First-principles data

BaSiF6 [F-43m, No. 216]; DFT (PBE); formation energy from the elements: -3.50 eV atom⁻¹ [lab value: BaSiF6 (R-3m): formation enthalpy = -2894 kJ/mol (298 K)]
Li4Sn3O8 [C2/m]; r2SCAN meta-GGA; volume: 11.0 Å3/atom
CsKO [F-43m, No. 216]; r²SCAN+rVV10; formation energy from the elements: -1.14 eV atom⁻¹
Ba3Ga2O5Cl2 [I4/mmm, No. 139]; r²SCAN+rVV10; volume: 16.8 Å3/atom